Simulation summary

When Cu2AgAu in P2/m, #10 (constrained to the Pd2AgAu lattice) is calculated with DFT-LDA, the electronic DOS in a window of about ±0.2 eV centered on the Fermi energy is 0.316 states/eV per atom and the average v_F is 10.39 10⁵ m/s.